Formula	Symmetry	Case	Functional	Result
TiCo2IrSi5	P3m1	+1% biaxial strain parallel to (0001), zero out-of-plane strain	rSCAN	density of states within about 0.2 eV of the Fermi level 0.491 states/eV per atom
SnAs4Se7	P-3m1	-	HSE	calculated smallest direct gap 0.613 eV